Calculated properties

Task: estimate the DFT-HSE06 result for neutral aluminum on the magnesium site in Mg3Y3CuZnAl (P-6) (27 atoms per supercell).
Answer: average DOS within approximately ±0.4 eV of the Fermi level 0.502 states/eV per atom

Task: estimate the DFT-r2SCAN result for Ti substituting for Co in CsCl-type CoSi (Pm-3m) (6.25% Ti) (remark: doubtful).
Answer: average DOS within approximately ±0.4 eV of the Fermi level 0.314 states/eV per atom, spin polarization ratio near the Fermi energy -7.64 %, total spin magnetic moment of the cell 11.05 μ_B and largest on-site spin moment 0.951 μ_B

Task: estimate the r²SCAN+SOC result for intermetallic Ag13In2 (P-1).
Answer: average DOS within approximately ±0.4 eV of the Fermi level 0.266 states/eV per atom

Task: estimate the DFT-PBEsol result for neutral interstitial boron in Sc3AlO (scandium aluminum oxide) (Pm-3m) (40 atoms per supercell).
Answer: average DOS within approximately ±0.4 eV of the Fermi level 0.596 states/eV per atom

Task: estimate the BEEF-vdW result for a substitutional potassium impurity at the lanthanum site in T′-La2CuO4 (I4/mmm) (site fraction 1/10).
Answer: average DOS within approximately ±0.4 eV of the Fermi level 0.759 states/eV per atom

Task: estimate the DFT-PBEsol result for In substituting for Sn (site 1 of 3) in AuSn4Sb3 (Pmn21) (1 in 16).
Answer: average DOS within approximately ±0.4 eV of the Fermi level 0.248 states/eV per atom

Q: What does r²SCAN+SOC give for Pd9Ag2Sn (P4/mmm)?
A: The average DOS within approximately ±0.4 eV of the Fermi level is 0.795 states/eV per atom.

Q: What does DFT-r2SCAN give for La2Cu2P3 (lanthanum copper phosphide) (P-1)?
A: The average DOS within approximately ±0.4 eV of the Fermi level is 0.117 states/eV per atom.

Task: estimate the DFT-r2SCAN result for a neutral iridium-site vacancy in intermetallic IrNiCu2Al4 (Cmm2) (32 atoms per supercell).
Answer: average DOS within approximately ±0.4 eV of the Fermi level 0.292 states/eV per atom

Task: estimate the rev-vdW-DF2 result for a substitutional tin impurity at the aluminum site in MoSi2-type Au2Al (I4/mmm) (site fraction 1/16).
Answer: average DOS within approximately ±0.4 eV of the Fermi level 0.244 states/eV per atom

Q: What does r²SCAN+SOC give for a substitutional hafnium impurity at the niobium site in Sc2NbSi2 (scandium niobium silicide) (P4/mbm) (site fraction 1/6)?
A: The average DOS within approximately ±0.4 eV of the Fermi level is 0.772 states/eV per atom.

Q: What does DFT-r2SCAN give for a substitutional silicon impurity at the gallium site (site 3 of 3) in intermetallic Y2PdCu3Ga4 (C222) (site fraction 1/12)?
A: The average DOS within approximately ±0.4 eV of the Fermi level is 0.450 states/eV per atom.

Q: What does MN12-L give for Ag (Im-3m)?
A: The average DOS within approximately ±0.4 eV of the Fermi level is 0.297 states/eV per atom.

Q: What does SG4 give for a substitutional iron impurity at the molybdenum site (next to 6 Al and 8 Mo) in intermetallic Mo4Al3 (I4/mmm) (site fraction 1/20)?
A: The average DOS within approximately ±0.4 eV of the Fermi level is 0.570 states/eV per atom.

Task: estimate the BEEF-vdW result for a neutral Si-on-Mn antisite (next to 11 Mn and 1 Si) in Mn8Si (I4/mmm) (27-atom cell) (remark: doubtful: the cells may be in different spin or electronic states, so their differences needn't come from the stated change).
Answer: average DOS within approximately ±0.4 eV of the Fermi level 1.130 states/eV per atom, total spin magnetic moment of the cell 3.259 μ_B and largest on-site spin moment 1.613 μ_B

Task: estimate the r²SCAN+SOC result for a substitutional indium impurity at the silicon site in Y6Si2SbTe3 (P-1) (site fraction 1/6).
Answer: average DOS within approximately ±0.4 eV of the Fermi level 0.256 states/eV per atom

Task: estimate the r²SCAN-L result for a substitutional lead impurity at the antimony site in Pt5SnSb (platinum tin antimonide) (P4/mmm) (site fraction 1/4).
Answer: average DOS within approximately ±0.4 eV of the Fermi level 0.362 states/eV per atom

Q: What does DFT-HSE06 give for a neutral boron-site vacancy (site 3 of 3) in GaBPSb (Cm) (24 atoms per supercell)?
A: The average DOS within approximately ±0.4 eV of the Fermi level is 0.125 states/eV per atom.

Task: estimate the BEEF-vdW result for a substitutional lead impurity at the ruthenium site in B2 RuSi (site fraction 1/16).
Answer: average DOS within approximately ±0.4 eV of the Fermi level 0.345 states/eV per atom

Q: What does DFT (LDA) give for neutral interstitial nitrogen in intermetallic Mg9In2Sn (P4/mmm) (24 atoms per supercell)?
A: The average DOS within approximately ±0.4 eV of the Fermi level is 0.380 states/eV per atom.

Task: estimate the DFT-HSE06 result for Ca4GeP (P4/mmm).
Answer: average DOS within approximately ±0.4 eV of the Fermi level 0.329 states/eV per atom

Q: What does rVV10 give for a neutral F vacancy in Li2WF6 (P-31m) (27-atom cell)?
A: The average DOS within approximately ±0.4 eV of the Fermi level is 0.894 states/eV per atom.

Q: What does DFT (LDA) give for neutral selenium on the tellurium site (site 1 of 3) in Pt3SSe2Te3 (Cm) (27 atoms per supercell)?
A: The average DOS within approximately ±0.4 eV of the Fermi level is 0.320 states/eV per atom.

Q: What does r²SCAN+SOC give for a substitutional tantalum impurity at the calcium site in intermetallic CaCu2Zn3 (P6/mmm) (site fraction 1/6)?
A: The average DOS within approximately ±0.4 eV of the Fermi level is 0.405 states/eV per atom.

Task: estimate the DFT-r2SCAN result for intermetallic Ti2Pt3Zn (C2/m).
Answer: average DOS within approximately ±0.4 eV of the Fermi level 0.509 states/eV per atom, spin polarization ratio near the Fermi energy 15.71 % and largest on-site spin moment 0.827 μ_B

Task: estimate the DFT-r2SCAN result for intermetallic ScTi7Ni4 (Imma) (middle dopant–dopant configuration).
Answer: average DOS within approximately ±0.4 eV of the Fermi level 1.075 states/eV per atom and E_int of the pair (< 0 for attraction) 0.053 eV

Q: What does DFT-r2SCAN give for Bi substituting for W (site 3 of 3) in HfW3N2 (P4mm) (16.7% Bi)?
A: The average DOS within approximately ±0.4 eV of the Fermi level is 0.366 states/eV per atom.

Q: What does DFT-PBEsol give for ordered Zr2Al0.25In0.75 (Imm2)?
A: The average DOS within approximately ±0.4 eV of the Fermi level is 0.985 states/eV per atom, the modulus of rigidity (Hill average) is 51.30 GPa, the polycrystalline Young's modulus (Hill) is 133.0 GPa, the highest Γ-point phonon frequency of the simulation cell is 279.0 cm^-1, the mixing energy relative to Zr2In and Zr2Al in the P63/mmc structure is 2.578 meV per atom and the ν (Hill average) is 0.296.

Task: estimate the r²SCAN+SOC result for neutral vanadium on the tungsten site (site 3 of 3) in V2W3CN4 (P3m1) (40 atoms per supercell) (remark: doubtful: the average over energy may be far from the value at the Fermi level itself, and can even change the other way).
Answer: average DOS within approximately ±0.4 eV of the Fermi level 0.363 states/eV per atom

Task: estimate the DFT-PBEsol result for TiMo2Ge6 (titanium molybdenum germanide) (C222).
Answer: average DOS within approximately ±0.4 eV of the Fermi level 0.413 states/eV per atom

Q: What does DFT-PBEsol give for a substitutional selenium impurity at the tellurium site (site 2 of 3) in Sc3SiTe2 (C2/m) (site fraction 1/12)?
A: The average DOS within approximately ±0.4 eV of the Fermi level is 0.393 states/eV per atom.

Task: estimate the DFT-PBEsol result for Ti2NbRuAl4 (Pmmm).
Answer: average DOS within approximately ±0.4 eV of the Fermi level 0.642 states/eV per atom